Calculated properties

formula & space group & system & experimental value & method & result \\
\hline
CeNiZn & P-62m, hexagonal & (11-20) surface & - & r²SCAN & surface energy 1.23 J/m² \\
NaBiGeTe₃ & P3m1, trigonal & - & - & HSE06+D3 & magnetic moment 0.00 μB per atom \\
cubic antiperovskite Ba₃SnO & - & (1 1 0) surface & - & r²SCAN+rVV10 & work function 1.70 eV \\
orthorhombic Sc₂Mo₃O₁₂ & - & interstitial chlorine & - & r²SCAN, against HSE06's band edges & defect's donor level, below the conduction-band bottom 3.03 eV; defect's deepest level, from the nearer band edge 2.34 eV; defect's acceptor level, above the valence-band top 2.34 eV \\
Li₂PdO₂ & Immm, orthorhombic & (0 1 1) surface & - & r²SCAN & surface energy 0.65 J/m² \\
Zn₂BeO₃ & Imm2, orthorhombic & - & - & a fit to the RPA's screening (on r²SCAN's bands) & inverse range of the screening 1.46 Å⁻¹ \\
ordered Hf₀.₅Ti₀.₅B₂ & P6/mmm, hexagonal & (0001) surface & - & r²SCAN & adsorption energy of whole H2O in r2SCAN -0.72 eV \\
K₃P & P6₃/mmc, hexagonal & (10-10) surface & - & HSE06, as a correction to r²SCAN+rVV10 & ionisation energy by HSE06 2.14 eV; electron affinity by HSE06 1.15 eV \\
AgMg₂AlTe₄ & I-42m, tetragonal & - & - & r²SCAN+rVV10 & binding energy of a hydrogen-like donor 38.6 meV; orbital radius of a hydrogen-like donor 23.0 Å; static permittivity that screens a point charge 8.1 \\
AgCuZnSnTe₄ & I-4, tetragonal & - & - & r²SCANh & formation energy -0.31 eV per atom \\
Y₃Ni₂Zn₉ & Immm, orthorhombic & - & - & r²SCAN & bulk modulus 92 GPa \\
wolframite-type MgWO₄ & - & neutral oxygen vacancy, O-rich & - & r²SCAN+U & formation energy 5.60 eV \\
BaSr₂(AsO₄)₂ & R-3m, rhombohedral & - & - & r²SCAN & bulk modulus 87 GPa \\
CuIn₃Se₅ & P1, triclinic & - & CuIn3Se5 (phase not stated): band gap = 1.21 eV (298 K) & HSE & calculated band gap 1.19 eV \\
C6H6O8N4F4 & P21/c & - & - & r²SCAN+rVV10 & depth of the self-trapped hole's level 2.73 eV; hole self-trapping energy 1.119 eV \\
BaCaGe & Pnma, orthorhombic & - & - & r²SCAN+rVV10 & bulk modulus 34 GPa \\